Within r2SCAN+rVV10, NaCdAs7O18 (space group R3m) is found to have a magnetic moment of 0.00 μB per atom.

La4AlTe3 (space group I4/mmm) was studied in r²SCAN, where its magnetic moment equals 0.00 μB per atom.

Within r2SCAN+rVV10, Ta$_2$BaSe$_4$ (space group No. 57) is found to have a bulk modulus B of 72 GPa.

Within r2SCAN+rVV10, a (331)-oriented In$_2$PdRh surface (space group No. 225) is found to have a work function φ of 4.60 eV.